crystal; system; theory; remark; harmonic band position averaged over modes with intensities as weights [cm⁻¹]
low-cristobalite SiO₂(101) (single-silanol coverage: 4.9 nm⁻²); band of the C-H stretch of CH bonded to two C and Ir (4 modes per cell) at the reacting site after the step O-H* + Ir(MeCp)(chd) → O-Ir(chd)* + MeCpH (chd = 1,3-cyclohexadiene), lateral cell size 1.6 nm²; rev-vdW-DF2; "such values missed their lab check in r2SCAN+rVV10; the product may have lower forms"; 3062